{"formula": "hydroxylated m-ZrO2(-111) surface with 4.5 nm⁻² of bridging OH", "case": "reaction O-AlEt2* + H2O → O-AlEt(OH)* + C2H6 (co-reactant's ligand exchange; following O-H* + AlEt3 → O-AlEt2* + C2H6; the grafted Al is bonded to two O of the surface), periodic cell with a 1.33 nm² cross section", "xc": "rev-vdW-DF2//r²SCAN+rVV10", "remark": "not checked against measurements", "adsorption energy before reaction (negative if bound) [eV]": -1.27, "reaction energy (from the separated reactants to the separated products, at the best site found) [eV]": -2.22}